1. KVSe2 (C2/c): PBEsol shortest distance between two atoms 2.351 Å
2. orthorhombic SrCu2O3(1 0 0) surface (Pmmn, No. 59), 5.9 Å slab: PBEsol work function 4.1 eV